Formula  Symmetry  Case  Functional  Remark  Isotropic hyperfine parameter a(⁶⁹Ga) [MHz]  Dipolar hyperfine coupling T(⁶⁹Ga) (A∥ = A$_{iso}$ + 2T) [MHz]
hexagonal GaN  -  substitutional strontium on the gallium site, charge +1, spin 1, about Cs symmetry, nucleus: Ga with 4 N at 1.92 to 1.96 Å, 1.96 Å from the atom with the most spin, mean of 2 alike  HSE06  the isotropic part lacks core polarization  -46.7  0.68
beta-Ga2O3  C2/m  Ge on Ga's site next to interstitial O, charge 0, spin 1/2, on the Ga site with 4 O at a mean 1.84 Å, about C1 symmetry, nucleus: Ga with 4 O at 1.83 to 1.86 Å, 2.64 Å from the atom with the most spin  PBEsol on HSE06 geometries  this charge is never the stable one; the isotropic part lacks core polarization  -34.6  -0.54
ZB GaAs  -  arsenic monovacancy next to substitutional carbon on the arsenic site, charge -1, spin 1/2, about C1 symmetry, nucleus: Ga with 4 As at 2.45 to 2.46 Å, 4.14 Å from the atom with the most spin  r2SCAN on HSE06 geometries  this charge is never the stable one; the isotropic part lacks core polarization; in a test radical the isotropic part was over 25% off the all-electron value  149  6.47
zinc-blende GaP  F-43m  O on P's site next to interstitial H, charge +1, spin 1/2, about Cs symmetry, nucleus: Ga with 1 H at 2.19 Å and 3 P at 2.33 to 2.34 Å, with the most spin  r2SCAN on HSE06 geometries  this charge is never the stable one; the isotropic part lacks core polarization; in a test radical the isotropic part was over 25% off the all-electron value  718  101